Simulation summary

We ran PET-MAD-S 1.6 (machine-learned potential) on SrGeBr6 [Fm-3m] (remark: without LO-TO splitting) and found that its highest zone-center phonon is 210 cm-1.

We ran hybrid DFT (HSE06) on Cr2Mn3Al [P4/mmm] (-1.5% equibiaxial strain in (001)) (remark: without LO-TO splitting) and found that its highest zone-center phonon is 442 cm-1.